DFT results

According to DFT (PBEsol), the (001) surface of MnP-type NiSi (space group Pnma) (5.6 Å film) (remark: doubtful: it includes the strain energy of another functional's geometry) has a surface energy σ of 2.09 J m⁻².